First-principles data

At the rev-vdW-DF2//r2SCAN+rVV10 level, atomic H adsorbed on chlorinated α-Al2O3(0001), with 5.1 terminal Cl and 5.1 bridging OH per nm² (coverage 0.73 per nm²) (remark: not checked against measurements) shows an energy of adsorption, negative when adsorption is favorable of -0.27 eV and an adsorption energy with respect to 1/2 H2(g) of 2.16 eV. At the DFT-r2SCAN level, an O atom (bonded to 1 In and 2 Ga at 1.83 to 2.22 Å) in amorphous In-Ga-Zn-O (In:Ga:Zn = 1:2:1) (defect-free, quenched sample 4) (remark: such values missed their lab check; a learned potential made the glass) shows an electric quadrupole coupling constant C_Q of the O-17 nucleus of 5.28 MHz and a quadrupolar asymmetry parameter η_Q of 0.29. According to r2SCAN+rVV10, the reaction Y(NMe2)3* → Y vacancy + Y(NMe2)3(g) at a top Y atom (originally bonded to 8 F) on YF3(010) (1.66 nm² cell) (remark: not checked against measurements; a state may be metastable) has an energy required for desorption of the etch product of 4.57 eV. At the PBE0-D3(BJ)//ωB97X-D3(BJ) level, gaseous GaMe(nBu) (name: butyl(methyl)gallium) (remark: not checked against measurements) shows a vertical ionization energy of 6.65 eV, an adiabatic IP of 5.54 eV, an E(neutral) − E(anion) with both at the neutral equilibrium geometry of 0.44 eV, an EA_ad of 0.95 eV and a vertical detachment energy (VDE) of the anion of 1.23 eV. At the ωB97M-V//r2SCAN+rVV10 level, the reaction [C4H9O3P]H* + Mo(NtBu)2(NMe2)2 → [C4H9O3P]Mo(NtBu)2(NMe2)* + HNMe2 (Mo(NtBu)2(NMe2)2 = bis(tert-butylimido)bis(dimethylamido)molybdenum) at a full inhibitor layer of butylphosphonic acid (bound by BuPO3H2 + OH* → PC4H10O3* + H2O; 3.4 per nm²) on OH-terminated amorphous SiO2 (4.1 OH nm⁻²) (1.45 nm² cell) (remark: not checked against measurements; one patch of a glass that a learned potential made; the slab has a lower form) shows a reaction energy to the adsorbed products, relative to the separated reactants of -1.23 eV and a reaction energy to the fully separated products, referenced to the separated reactants of -0.78 eV. At the r2SCAN on r2SCAN+rVV10 geometries level, reacted SiCl4 (split into Cl3Si (on Al and N) and Cl (on Al)) on clean AlN(10-10) (coverage 1.08 per nm²) (remark: other products may be lower) shows an adsorbate-induced VL shift vs. the surface before adsorption of 0.46 eV. At the LAK on r2SCAN geometries level, an O atom (bonded to 3 In; 2.80 Å from the defect) at an O vacancy holding two H (charge 0; as two H on metals; the missing O was bonded to 2 In and 1 Ga; nearest metals Ga at 1.9 Å, In at 2.0 Å, In at 2.5 Å, Zn at 3.1 Å and Ga at 3.4 Å) in a-InGaZnO4 (cooling rate 3 K/ps) (remark: such values missed their lab check; a learned potential made the glass) shows an electric quadrupole coupling constant C_Q of the O-17 nucleus of 3.35 MHz. At the DFT-PBEsol level, vacancy-assisted diffusion of substitutional N on O sites in B4 ZnO (path: the lowest for long-range travel within one plane, charge +1) (remark: a rival form or path lies close; not checked against measurements) shows a minimum eigenvalue of ΔP_ij = P_ij(saddle) − ⟨P_ij(ground state)⟩, averaged over orientations, P being the elastic dipole tensor (positive for expansion) of -4.2 eV, an intermediate principal value of the saddle-point elastic dipole tensor relative to the orientation-averaged ground state (positive = expansive) of 0.3 eV and a largest principal value of the saddle-point elastic dipole tensor relative to the orientationally averaged ground-state dipole tensor (positive for lattice expansion) of 4.7 eV. At the HSE06 ΔSCF on r2SCAN+rVV10 geometries level, a surface O atom (bonded to H and Hf, and to Hf of the adsorbate; donating an H bond to O; level with the adsorbate-free surface's top heavy atom) beside intact adsorbed HfCp(NMe2)3 on amorphous HfO2 with a surface OH density of 6.7 nm⁻² (coverage 0.84 per nm²) (remark: its lab check passed, but had no case like this; one small patch, and a learned potential made the glass; at best metastable, as a reacted form is lower; a bond of the surface opens) shows an O 1s binding energy (referenced to the vacuum level of the adsorbate-free surface, calibrated to one measured line) of 535.52 eV and an O 1s CLS relative to the substrate component of 1.17 eV. At the optB88-vdW//rev-vdW-DF2 level, CHCCHCHCCH adsorbed on Mo(111) (remark: the same calculation in rev-vdW-DF2 missed its lab check on binding energies) shows an adsorption free energy in the harmonic approximation at 200 °C and 10 Pa of -5.29 eV, an adsorption free energy in the harmonic approximation at 300 °C and 10 Pa of -4.95 eV and an adsorption free energy in the harmonic approximation at 400 °C and 10 Pa of -4.62 eV. According to rev-vdW-DF2//r2SCAN+rVV10, the etch step (*Ge)(*GeH)2GeH + HF(g) → (*Ge)(*GeH)2GeF + H2(g) (HF replacing H) on Ge(110), with one H on each top Ge atom (1.36 nm² cell) (remark: not checked against measurements) has an energy of adsorption before reaction (negative = favourable) of -0.14 eV, an E_rxn (non-interacting products minus non-interacting reactants) of -0.44 eV, a reaction energy ΔE_r (free reactants to adsorbed products, desorption excluded) of -0.50 eV and a desorption energy E_des of the volatile product of 0.06 eV. According to rev-vdW-DF2 on r2SCAN+rVV10 geometries, one CH4 molecule in hydrogenated amorphous silicon, with 10% H (modelled as H12Si108) (at one cell's lowest site, centred 2.86 Å from the nearest atom of the undisturbed glass, closest contact H to Si 2.41 Å) (remark: not checked against measurements; a learned potential made the glass) has a solution energy E_sol (gas-phase reference, negative = bound) of 0.67 eV.